Computed values

HSE06-D3(BJ)//r2SCAN+rVV10 with a ωB97M-V cluster correction predicts that the etch step (*N)2SiF2 + HF(g) → (*N)SiF3 + *NH (HF breaking the Si-N back bond, with a neighbouring group of the surface as the proton's relay; once the site has reacted with 1 HF) on β-Si3N4(10-10) surface with 4.5 NH2 groups and 4.5 NH groups per nm² (lateral cell size: 1.32 nm²) (remark: r2SCAN+rVV10 missed its lab check on barriers) has a barrier height ΔE‡ above the adsorbed pre-reaction complex of 1.60 eV, a TS energy relative to isolated reactants of 0.78 eV and a backward barrier of 1.80 eV. PBE0-D3(BJ)/SMD//B3LYP-D4 gives the aqueous oxidation of the Ge-Si bond of Ge(OH)-Si at a corner of a ten-atom cage cut from silicon and capped with H, as on a (111) face, with Si elsewhere (a cluster model of SiGe) by peracetic acid (with 3 extra water molecules treated explicitly, 1 mol L⁻¹ etchant, oxidation via a multistep mechanism) (remark: this method missed its lab check; the change with temperature is unreliable; ωB97M-V's barriers for Ge and SiGe are far above those from measured etch rates) a log10(k_Eyring/s⁻¹) per bond at 80 °C with 1 mol/L etchant of 0.1. HSE06 on r2SCAN geometries gives an O atom (bonded to 2 In and 1 Ga; 2.73 Å from the defect) at an O vacancy holding one H (charge -1; as H on metal; the missing O was bonded to 3 In and 1 Zn; nearest metals In at 1.9 Å, Zn at 2.2 Å, In at 2.3 Å, In at 2.5 Å and Ga at 3.2 Å) in amorphous InGaZnO_x (In/Ga/Zn molar ratio 4/1/1) (remark: such values missed their lab check; a learned potential made the glass; it may ionize in a larger cell; metals trap two of the electrons, and in HSE06 such forms are almost never as stable as charge +1) a ¹⁷O quadrupole coupling constant (C_Q) of 4.26 MHz. r2SCAN+rVV10 on r2SCAN geometries predicts that an interstitial W atom in borosilicate glass with a B:Si ratio of 4:15 (charge state q = 0, lowest-energy site per supercell, averaged over supercells) (remark: not checked against measurements; the glass is a bond-switching model) has a heat of solution relative to bulk W of 5.39 eV and an incorporation energy relative to an isolated W atom of -2.96 eV. HSE06 gives Cu at the B position in c-boron nitride (charge +1, spin 3/2, about Td symmetry, nucleus: Cu with 4 N at 1.80 Å, part of the defect and with the most spin) (remark: transition-metal guests' couplings missed their lab check; the orbital term is left out, and may be large) a dipolar ⁶³Cu hyperfine coupling A_dip (A∥ = A_iso + 2A_dip) of 0.00 MHz. r2SCAN+rVV10 gives the band of the rock of CH3 bonded to N (the 3rd highest in wavenumber of 3 such; 2 modes per cell) at the reacting site before the step O-Hf(C5H5)(NMe2)(OH)* + H2O → O-Hf(C5H5)(OH)2* + HNMe2 (earlier: HfCp(NMe2)3 binds at O-H and loses NMe2 as HNMe2, then H2O replaces the grafted group's NMe2 with OH, releasing HNMe2) on α-cristobalite SiO2(101) surface with 4.9 single silanol groups per nm² (slab model with a cell area of 1.6 nm²) (remark: not checked against measurements) an infrared intensity per cell for polarization perpendicular to the surface of 0.4 km/mol. r2SCAN predicts that an O atom (bonded to 2 In and 1 Ga; to 2 In and 2 Ga without the defect; 1.54 Å from the defect) at interstitial H (charge -1; as a hydroxyl; nearest metals Ga at 2.3 Å, In at 2.4 Å, Ga at 2.6 Å, In at 2.6 Å and In at 3.4 Å) in indium gallium oxide (amorphous, 3 In per 1 Ga) (remark: such values missed their lab check; a learned potential made the glass; it may ionize in a larger cell; metals trap two of the electrons, and in HSE06 such forms are almost never as stable as charge +1; the sign means little, as η is near 1) has a ¹⁷O quadrupole coupling constant (C_Q) of 2.72 MHz and an asymmetry parameter of the nuclear quadrupole interaction of 0.97. r2SCAN+rVV10 gives a surface Mo atom (bonded to 2 O and 10 Mo, and to O of the adsorbate; 1.1 Å below the adsorbate-free surface's top heavy atom) beside intact adsorbed MoOCl4 on Mo(110), with half a layer of O in threefold hollows (2×1) (coverage 0.89 per nm²) (remark: partly dissociated, with a bond stretched by over 18%; at best metastable, as a reacted form is lower) a shortest Mo–O bond length of 2.03 Å, a distance from Mo to its farthest bonded O neighbor of 2.06 Å, a Mo-Mo bond length (min) of 2.66 Å, a largest bonded Mo–Mo distance of 3.18 Å and a Mo–O bond length to the adsorbate of 2.22 Å. r2SCAN+rVV10 gives an unsupported w-AlN(0001) film (P6_3mc, 7 cation layers) (p(2×2), +P face capped with 3 OH⁻ and −P face with 3 H⁺, 1 In on Al sites per 33 Å², dopants in the central layers) (remark: not checked against measurements) a mean change on doping in the bond vectors of cation layer 7, counted from the polarization's positive face of 0.00 Å. HSE06 gives the chlorine-nitrogen pair (Cl_O–N_O) in monoclinic zirconia in P21/c (charge -1, spin 1/2, on the O site with 4 Zr at a mean 2.21 Å and the O site with 3 Zr at a mean 2.09 Å, about C1 symmetry, nucleus: Zr with 7 O at 2.04 to 2.31 Å, 3.27 Å from the atom with the most spin) (remark: hardly checked against measurements for such a metal; the orbital term is left out, and may be large; the isotropic part lacks core polarization) a ⁹¹Zr anisotropic hyperfine coupling constant b (A∥ = a + 2b) of -0.69 MHz. r2SCAN gives P at a vacancy trap on the Al sublattice of titanium trialuminide in I4/mmm (lowest-energy Al site, P coordinated by 4 Ti and 8 Al, vacancy formation energy included, P referenced to P2 gas and Al to the pure element) (remark: not checked against measurements) a solution energy E_sol excluding zero-point energy of -1.43 eV and a solution energy E_sol including zero-point energy of -1.41 eV. ωB97X-D3(BJ) predicts that the transition state of the gas-phase protolysis YCp3 + HCOOH → Y(HCOO)Cp2 + CpH (singlet PES) has a r(H–C) for the bond being formed of 1.40 Å and a H–C Mayer bond order (forming bond) of 0.44. PBEsol predicts that an SnS-type monolayer of SnGeTe2 (Ge and Te above, Sn and Te below) (relaxed from a polar start) (remark: not checked against measurements) has an armchair lattice parameter a_ac of 4.428 Å, a lattice parameter in the zigzag direction of 4.324 Å, a thickness between the outermost atomic planes of 3.05 Å, an in-plane polar displacement of the cations along the armchair (AC) direction of 0.210 Å, a 2D polarisation P_∥ parallel to the layer of 233 pC/m and an electrostatic potential step ΔV (upper minus lower vacuum) of -0.300 V. TASK on r2SCAN+rVV10 geometries gives zirconium-doped 2H-MoS2 (P63/mmc) at a doping level of 7.7×10²⁰ atoms/cm³ (4.17% Mo-site substitution) (periodically doped bulk layered solid, neutral dopants, cell held at the pristine r2SCAN+rVV10 size and shape, no spin-orbit interaction) (remark: not checked against measurements; its carriers just fill a band of the ordered array, and might be free in a random alloy) a ΔE_V on doping (host-core aligned) of 0.136 eV, a VBM spectral weight of 86 %, a Zr character at the top of the valence band of 2.8 %, a shift of the conduction band minimum on doping, referenced to the host atomic cores of 0.032 eV, an unfolded weight at the conduction band edge E_c of 93 % and a Zr-projected weight of the conduction-band edge of 0.2 %. DD-r2SCAN predicts that interstitial O in HfO2 in Pca21 (net spin 0 μB at charge 0 and 1 μB at charge -1) (remark: a lower electronic state was found; one charge is never the lowest (negative U); such values missed their lab check) has an energy released on relaxing charge state 0 from the equilibrium geometry of charge state -1 to its own of 2.95 eV, a Huang–Rhys factor on the q = 0 potential energy surface, starting from the q = -1 structure of 55, an effective harmonic phonon energy of the q = 0 potential energy curve in the 0/-1 configuration coordinate diagram of 51 meV and an effective harmonic phonon energy of the q = -1 potential energy curve in the 0/-1 configuration coordinate diagram of 38 meV. r2SCAN gives an O atom (bonded to 3 In and 1 Zn; 2.93 Å from the defect) at an O vacancy holding two H (charge +2; as one H on metal and a hydroxyl; the missing O was bonded to 2 In and 1 Zn; nearest metals Zn at 1.8 Å, In at 2.2 Å, In at 2.5 Å, In at 3.4 Å and In at 3.4 Å) in indium zinc oxide (amorphous, 5 In per 1 Zn) (remark: not checked against measurements; a learned potential made the glass; without the cell's charged background, about 0.2 eV higher per unit of positive charge; with the core hole its sign may differ) a ΔE_B(O 1s, initial state) with respect to the pristine-film O average of 0.62 eV and an O 1s binding energy shift in the initial-state approximation, relative to the same atom without the defect of 0.27 eV. r2SCAN gives an O atom (neighbours Ga at 1.88 Å (which has 4 O), In at 2.11 Å (3 O), In at 2.23 Å (6 O), In at 2.47 Å (6 O); 3.99 Å from the defect) at an O vacancy holding one H (charge 0; as H on metal; the missing O was bonded to 2 In and 2 Ga; nearest metals Ga at 1.9 Å, Ga at 2.1 Å, In at 2.2 Å, In at 2.6 Å and Ga at 3.4 Å) in indium gallium oxide (amorphous, 2 In per 1 Ga) (remark: not checked against measurements; a learned potential made the glass; the structure isn't a minimum in HSE06; it may ionize in a larger cell; this form is never the stable one in HSE06) a ¹⁷O a_iso of -47.3 MHz, a principal ¹⁷O hyperfine coupling constant of smallest magnitude of -38.7 MHz, a ¹⁷O hyperfine coupling A_yy (intermediate-magnitude principal value) of -38.9 MHz and a ¹⁷O hyperfine principal value (largest in magnitude) of -64.4 MHz. r2SCAN-D4//ωB97X-D3(BJ) gives the gas-phase ion-pair formation e⁻ + MnCp(CO)2(CNMe) → Mn(CO)2(CNMe)⁺ + Cp⁻ + e⁻ (CNMe: methyl isocyanide) (remark: not checked against measurements; the double hybrid and the other functionals disagree) a thermodynamic threshold (T = 0 K) of 9.16 eV. r2SCAN predicts that Ti in place of Al at the Σ11 (113)[1-10] symmetric tilt boundary of an L1_2 Al3Sc bicrystal (most open Al substitutional site, solute coverage 1/1.11 nm⁻²) (remark: not checked against measurements) has an E_seg relative to a substitutional site in bulk Al3Sc (negative if bound) of -0.29 eV. r2SCAN predicts that the aluminum-gold pair (Al_Si–Au_Si) in diamond cubic silicon in Fd-3m (lowest formation energy configuration for each q) (remark: the spin is unsure) has a lowest eigenvalue of the elastic dipole tensor in charge state 0 (positive for lattice expansion) of -2.3 eV, a P_2 (q = 0), elastic dipole tensor eigenvalue with P_1 ≤ P_2 ≤ P_3 (positive for expansion) of 7.9 eV and an elastic dipole tensor, max. principal value (q = 0, > 0 for expansion) of 7.9 eV. r2SCAN gives an In atom (bonded to 6 O; 3.96 Å from the defect) at an O vacancy holding one H (charge -1; as H on metal; the missing O was bonded to 2 In and 2 Zn; nearest metals Zn at 2.1 Å, Zn at 2.2 Å, In at 2.5 Å, In at 2.5 Å and In at 3.2 Å) in indium zinc oxide (amorphous, 2 In per 1 Zn) (remark: such values missed their lab check, which had only other elements; a learned potential made the glass; the structure isn't a minimum in HSE06; it may ionize in a larger cell; metals trap two of the electrons, and in HSE06 such forms are almost never as stable as charge +1; includes a lasting rearrangement of the glass) a ¹¹⁵In nuclear quadrupole coupling constant (C_Q) of 213 MHz and an asymmetry parameter of the nuclear quadrupole interaction of 0.69. harmonic transition-state theory on rev-vdW-DF2 predicts that the reaction SiH3CH3* → CH3* + SiH3* on Si-terminated IrSi(011) (axes b < a < c) precovered with 7.6 Si per nm² (periodic surface cell of 1.57 square nanometres) (remark: this method missed its lab check on clean surfaces' barriers; the surface itself rearranges) has a log10 k_f(200 °C) in s⁻¹ of -5.1, a log10 k_f(300 °C) in s⁻¹ of -2.3, a log10 k_f(400 °C) in s⁻¹ of -0.4, a log10 of the reverse rate coefficient in s⁻¹ per surface site at 300 °C, for unit coverages of the reacting species of -8.6 and a log10 of the reactive sticking coefficient at 300 °C of -14.0. HSE06 on r2SCAN+rVV10 geometries gives the polar Pca2₁ phase of ZrO2 with 6.25 cat.% Nd and compensating vacancies on 1.56% of O sites ((001)-oriented film at +2% epitaxial strain, biaxial, one Zr30Nd2O63 special quasirandom structure, uniform switching through the Pbcm phase, oxygen ions passing through the cation planes) (remark: 4f levels left out) a computed bandgap (at the transition state) of 4.5 eV. r2SCAN gives Si dangling bond with two Si and one O back bonds near the Si(001)/SiO2 interface (1.2 Å into the Si from interface 1, total charge 0, reaction: Si-Cl + H2O → Si-OH + HCl) (remark: one path at one site in one model; an end point may not be fully relaxed; not checked against measurements) a forward activation energy of 1.23 eV, a backward barrier of 0.14 eV and a ΔE = E_final − E_initial of 1.10 eV.